DFT results

zinc-blende AlSb, Na_Al defect by DD-RSH-CAM (remark: a further charge may be stable) → most positive thermodynamically stable charge state 0.00 e, lowest charge state that is stable -2 e
GeSi₃ (P4̄m2), Pᵢ defect, ordered phase of the alloy by HSE06 (remark: a lower state may be missing; this method missed its lab check) → most positive thermodynamically stable charge state 1 e, lowest charge state that is stable -1 e
zinc-blende GeSi (F-43m), Ba on Si's site by DD-RSH-CAM (remark: a further charge may be stable) → most positive thermodynamically stable charge state 0.00 e
tetragonal BaTiO3 (P4mm), Al on Ti's site by HSE06 (remark: the perfect host is probably unstable at 0 K; not checked against measurements) → most positive thermodynamically stable charge state 1 e, lowest charge state that is stable -1 e
alpha-As₂Te₃ (C2/m), Cᵢ defect by DD-RSH-CAM (remark: a further charge may be stable; a charge may not be stable; a lower state may be missing; this method missed its lab check) → most positive thermodynamically stable charge state 4 e
zinc-blende SiC, Cd_Si defect by DD-RSH-CAM → most positive thermodynamically stable charge state 1 e, lowest charge state that is stable -2 e
Al₇BN₈ (Cm), In_Al defect, atomically ordered alloy, substitution at the 4b Wyckoff site, 4 neighbouring N atoms, average site–N distance 1.90 Å by HSE06 (remark: a charge may not be stable) → most positive thermodynamically stable charge state 3 e
As2Se3 (C2/m), Si on As's site, on the 4i site with 6 Se neighbours at a mean 2.68 Å by HSE06 (remark: this method missed its lab check) → most positive thermodynamically stable charge state 1 e, lowest charge state that is stable 0.00 e
Pb₂ZrTiO₆ (R3m), S_O defect, 9b site, 1 Ti and 1 Zr neighbors at an average distance of 2.05 Å by r2SCAN with HSE06 band edges (remark: a further charge may be stable) → most positive thermodynamically stable charge state 6 e, lowest charge state that is stable 0.00 e
2H-WS₂ (P6₃/mmc), Ge_W defect by HSE06 → most positive thermodynamically stable charge state 0.00 e, lowest charge state that is stable -2 e
GaAl₇N₈ (Cm), La_Al defect, ordered alloy, Wyckoff position 2a, coordinated by 4 N at an average distance of 1.90 Å by r2SCAN with HSE06 band edges → most positive thermodynamically stable charge state 1 e, lowest charge state that is stable 0.00 e
3R-MoS2 (R3m), Cu on Mo's site by HSE06 (remark: this method missed its lab check) → most positive thermodynamically stable charge state 0.00 e, lowest charge state that is stable -2 e
wurtzite CdSe (P6₃mc), Siᵢ defect by DD-RSH-CAM (remark: a lower state may be missing; the guest may have taken a host atom's site; a further charge may be stable; this method missed its lab check) → most positive thermodynamically stable charge state 4 e
HfZrO₄ (P2₁), Al_Hf defect, ordered phase of the alloy by DD-RSH-CAM (remark: this method missed its lab check) → most positive thermodynamically stable charge state 1 e, lowest charge state that is stable -1 e
sinoite (Si₂ON₂), Crᵢ defect by r2SCAN with HSE06 band edges (remark: a lower state may be missing) → most positive thermodynamically stable charge state 2 e, lowest charge state that is stable -3 e
BN (F4̄3m), Crᵢ defect by HSE06 (remark: a lower state may be missing; a charge may not be stable; this method missed its lab check) → most positive thermodynamically stable charge state 3 e, lowest charge state that is stable -2 e
InSb-I, Crᵢ defect by r2SCAN+rVV10 with HSE06 band edges (remark: a lower state may be missing; a further charge may be stable; this method missed its lab check) → most positive thermodynamically stable charge state 1 e, lowest charge state that is stable 0.00 e
zinc-blende GaAs (F-43m), interstitial Cu by r2SCAN with HSE06 band edges (remark: a lower state may be missing) → most positive thermodynamically stable charge state 1 e, lowest charge state that is stable 0.00 e
zinc-blende GaSb, Mn_Ga defect by HSE06 (remark: this method missed its lab check) → most positive thermodynamically stable charge state 0.00 e, lowest charge state that is stable -1 e
monoclinic ZrO₂ (P2₁/c), Pᵢ defect by HSE06 (remark: a lower state may be missing; this method missed its lab check) → most positive thermodynamically stable charge state 5 e, lowest charge state that is stable -3 e
zinc-blende BP (F-43m), interstitial Cu by DD-RSH-CAM (remark: a lower state may be missing; this method missed its lab check) → most positive thermodynamically stable charge state 1 e, lowest charge state that is stable 0.00 e
ferroelectric LiTaO3 (R3c), Gd on Li's site by HSE06 (remark: a further charge may be stable) → most positive thermodynamically stable charge state 2 e, lowest charge state that is stable 0.00 e
trigonal Te, Liᵢ defect by HSE06 (remark: a lower state may be missing; this method missed its lab check) → most positive thermodynamically stable charge state 1 e, lowest charge state that is stable 0.00 e
rutile TiO₂ (P4₂/mnm), Ce_Ti defect by HSE06 (remark: a charge may not be stable; not checked against measurements) → most positive thermodynamically stable charge state 2 e, lowest charge state that is stable 0.00 e